{"compound": "Cl-adsorbed Rh(100) (θ = 7.0 Cl/nm², initially adsorbate-free surface)", "system": "removal of one surface atom as Rh(g), 1.15 nm^2 surface supercell", "method": "RPBE//r2SCAN+rVV10", "remark": "not checked against measurements; an upper bound; its electronic state is in doubt; r2SCAN+rVV10's magnetism here may be an artefact", "energy required for removal at the least strongly held site found, any ligands being taken from the surface [eV]": 4.69}